We ran DFT-PBEsol on tetragonal Ag2GaBO4 [I-4] and found that its elastic tensor component C44 is 21.33 GPa, its Hill-averaged Poisson ratio is 0.420, its polycrystalline P-wave velocity is 5.303 km/s, its transverse wave speed c_T in a polycrystalline solid is 1.973 km/s and its Debye temperature Θ_D from the average sound velocity is 298.7 K.
When the (100) surface of LaIrAuGa2 [P4/nmm] (8.6 Å film) is calculated with DFT (LDA) (remark: doubtful: it includes the strain energy of another functional's geometry), the surface energy γ is 1.28 J/m^2.
We ran hybrid DFT (HSE06) on Cs2LiAgBr4 [P4mm] and found that its onset energy of strong light absorption (abs. coeff. 10/μm) is 5.206 eV, its R at 589 nm is 7.402 %, its refractive index at a wavelength of 589 nm is 1.748, its Im(ñ) at 589 nm is 0.000, its refractive index at a wavelength of 193 nm is 2.176 and its Im(ñ) at 193 nm is 0.329.
When orthorhombic WMo(010) [Amm2] (t_film = 8.9 Å) is calculated with AM05, the E_vac − E_F is 4.44 eV.
When trigonal Na2LiCoH6(11-20) [P-3m1] (t_film = 5.0 Å) is calculated with hybrid DFT (HSE06), the electron affinity (EA) is 1.50 eV.
We ran DFT (r2SCAN) on tetragonal TiGa2(001) [I41/amd] (t_film = 18.1 Å) and found that its average nearest-neighbor distance is 2.677 Å, its height difference between the highest and lowest nuclei in the film is 16.49 Å and its shortest interatomic distance d_min is 2.647 Å.
When a neutral vacancy on the Cu sublattice in monoclinic CuI2O6 [P21/m] (vs. pure elements, 36 atoms/cell) is calculated with MACE-MPA-0 (machine-learned potential) (remark: doubtful: it includes the strain energy of another functional's geometry), the E_f is 2.43 eV.
We ran DFT (r2SCAN) on Se substituting for S (next to 4 Cd and 2 Mg) in orthorhombic MgCdS2 [Pmmn] (sublattice concentration 1/16) and found that its a-axis lattice constant is 3.785 Å, its cell parameter along the b axis is 5.346 Å, its unit-cell parameter c is 7.598 Å, its average distance from the impurity site to the 6 nearest atoms is 2.741 Å and its atomic volume change ΔΩ/Ω_0 is 0.943 %.
We ran N12-SX on trigonal SrLaCu2Sb2(11-20) [P-3m1] (t_film = 8.8 Å) and found that its calculated E_g is 0.00 eV.
When orthorhombic Al3PAsSb [C222] is calculated with DFT-PBEsol (remark: doubtful), the static relative permittivity is 12.1.
We ran PBEsol+DMFT on a nanosheet of rhombohedral TaV3Te8 [R-3m] (2 ML) and found that its largest long-lived d-shell local moment in the paramagnetic state is 1.497 μ_B, its largest unscreened (instantaneous) d-shell local moment is 2.312 μ_B and its effective mass enhancement is 2.776.
When the (11-20) surface of Co2Ni7 [P-31m] (8.5 Å film) is calculated with DFT-PBEsol, the DOS near E_F (about ±0.2 eV) is 1.326 states/eV per atom, the spin polarization near E_F is -73.50 % and the maximum spin magnetic moment on a single atom is 1.834 μ_B.
We ran HSE12 on the (100) surface of La4InTe3 [I4/mmm] (12.8 Å film) and found that its calculated E_g is 0.00 eV.
When neutral antisite Cl on the In sublattice in cubic MgInCl3 [Pm-3m] (supercell of 40 atoms) is calculated with rev-vdW-DF2 (remark: doubtful: the moment doesn't fit the electron count, so bands are partly filled on this k-mesh), the M_tot per cell is 1.287 μ_B and the maximum spin magnetic moment on a single atom is 0.541 μ_B.
When orthorhombic TaMnNi5Rh [Pmmm] is calculated with BEEF-vdW, the DOS near E_F (about ±0.4 eV) is 0.847 states/eV per atom, the spin polarization near E_F is 5.72 %, the maximum spin magnetic moment on a single atom is 3.534 μ_B and the mixing enthalpy with respect to P4/mmm TaMnRh6 and P4/mmm TaMnNi6 is 2.069 meV atom⁻¹.
When rhombohedral Ag2MoBr6 [R-3] is calculated with rVV10, the lowest zone-center optical phonon frequency (negative if imaginary) is 23.16 cm⁻¹.